crystal; symmetry; system; method; remark; result; expt.
InGa2P3; Pm; Se substituting for P (site 6 of 6), 1 in 12; hybrid DFT (HSE06); -; "calculated max. energy gap near EF 1.638 eV; calculated HOMO-LUMO gap 0.000 eV"; -
K2YSbTe4; P2/m; -; sX-LDA; -; "calculated max. energy gap near EF 1.415 eV; calculated HOMO-LUMO gap 1.415 eV"; -
CaMg3C4O12; No. 155; -; RS-DDH; -; "calculated max. energy gap near EF 9.077 eV; calculated HOMO-LUMO gap 9.077 eV"; -
HgZn2SeTe2; P1; -; hybrid DFT (HSE06); -; "calculated max. energy gap near EF 0.760 eV; calculated HOMO-LUMO gap 0.760 eV"; -
Al5P2Sb3; No. 119; -; v2-sregTM; -; "calculated max. energy gap near EF 0.868 eV; calculated HOMO-LUMO gap 0.868 eV"; -
OsTlCl6; R-3m; neutral Tl vacancy, 32-atom cell; HISS; -; "calculated max. energy gap near EF 2.193 eV; net spin magnetization integrated over the cell 1 μ_B; maximum spin magnetic moment on a single atom 2.011 μ_B"; -
Al2PAs; No. 5; V_P^0 center (site 1 of 3), cell size N_atoms = 36; DFT-LDA; -; "calculated max. energy gap near EF 0.660 eV; calculated HOMO-LUMO gap 0.000 eV"; -
In2Al5As7; No. 160; Pb_In center (site 1 of 2), 1 of 6 replaced; mBEEF; doubtful; calculated max. energy gap near EF 0.687 eV; -
BeZnTe2; No. 8; V_Te^0 center (site 1 of 4), cell size N_atoms = 32; hybrid DFT (HSE06); -; "calculated max. energy gap near EF 2.406 eV; calculated HOMO-LUMO gap 2.406 eV"; -
diamond (C); -; Ni_C center, 1 of 54 replaced; mBJ; doubtful; calculated max. energy gap near EF 1.594 eV; undoped C (diamond, Fd-3m): band gap = 5.4 eV (298 K)
Cs2NaCrF6; No. 225; -; LDA+U; -; "calculated max. energy gap near EF 3.479 eV; calculated HOMO-LUMO gap 3.479 eV"; -
wurtzite AlN; -; Br_N center, 1 of 36 replaced; r²SCANh; -; "calculated max. energy gap near EF 4.831 eV; calculated HOMO-LUMO gap 0.246 eV"; undoped AlN (P63mc): band gap = 6.1 eV
Ca2SnO4; No. 55; Hf_Ca center, 1 of 8 replaced; hybrid DFT (HSE06); -; "calculated max. energy gap near EF 2.277 eV; calculated HOMO-LUMO gap 1.622 eV"; undoped Ca2SnO4 (Pbam): band gap = 5.05 eV
Al2SiS; No. 122; Zn_Al center, 1 of 32 replaced; DFT (r2SCAN); -; "calculated max. energy gap near EF 0.823 eV; calculated HOMO-LUMO gap 0.341 eV"; -
Mg2SiO4; P-3m1; -; DD-PBE0; -; "calculated max. energy gap near EF 8.511 eV; calculated HOMO-LUMO gap 8.511 eV"; Mg2SiO4 (forsterite, Pnma): band gap = 8.8 eV (298 K, approximate value)
Ge3Si; No. 25; As_Ge center (next to 4 Ge), 1 of 24 replaced; hybrid DFT (HSE06); -; "calculated max. energy gap near EF 0.453 eV; calculated HOMO-LUMO gap 0.000 eV"; -